At the r2SCAN level, Re3PdSi4 (R3) shows a ρ of 11.82 g/cm3, an energy above the convex hull of competing phases of 125 meV/atom, a cohesive energy per atom of 5.97 eV/atom and a DOS at E_F of 0.44 per eV per atom.
At the r2SCAN level, SrLaFeTcO6 (P2_1) shows a ρ of 6.42 g/cm3 and a cohesive energy per atom of 5.97 eV/atom.